We ran SevenNet-l3i5 (machine-learned potential) on Pt2Ni2GeSi (P3m1) and found that its lowest ω_opt(Γ) (< 0 if imaginary) is 73.51 cm-1.